Calculated properties

Cd$_3$ZnSe$_2$Te$_2$ in R3m / PBEsol / lowest optical phonon at the zone centre (negative if imaginary): 25.98 cm⁻¹
Sr$_2$IrPt$_3$Al$_4$ in P$\bar{4}$m2 / HSE06 / lowest optical phonon at the zone centre (negative if imaginary): 58.87 cm⁻¹
CsCl-type AgSc, -1% biaxial strain in the (001) plane / PET-OMat-S (machine-learned potential) / lowest optical phonon at the zone centre (negative if imaginary): 159.5 cm⁻¹
Ga$_2$B$_2$N$_3$As in R3m / PET-OMAD-S (machine-learned potential) / lowest optical phonon at the zone centre (negative if imaginary): 90.30 cm⁻¹
InZnBi in Cm / r2SCAN (remark: doubtful: it relaxed to a cell whose proportions differ from the given one's by over 8%) / lowest optical phonon at the zone centre (negative if imaginary): 21.06 cm⁻¹
UV2 in Fd-3m / SevenNet-0 (machine-learned potential) / lowest optical phonon at the zone centre (negative if imaginary): 54.64 cm⁻¹
Ag$_8$Sn in I4/mmm / PBEsol / lowest optical phonon at the zone centre (negative if imaginary): 83.96 cm⁻¹
Ir$_2$Pt$_3$ in R$\bar{3}$m / PET-OMat-S (machine-learned potential) / lowest optical phonon at the zone centre (negative if imaginary): 41.86 cm⁻¹
La3PbN2 in I4/mmm, tetragonal / PET-OMat-S (machine-learned potential) / lowest optical phonon at the zone centre (negative if imaginary): 61.00 cm⁻¹
Al$_2$MoO$_6$ in P$\bar{3}$1m / PBEsol / lowest optical phonon at the zone centre (negative if imaginary): 255.8 cm⁻¹
NiCo$_4$Ga$_3$ in P4/mmm / PET-OMat-S (machine-learned potential) / lowest optical phonon at the zone centre (negative if imaginary): 95.36 cm⁻¹
CsAgCdS2 in I-4m2 / SevenNet-0 (machine-learned potential) / lowest optical phonon at the zone centre (negative if imaginary): 34.98 cm⁻¹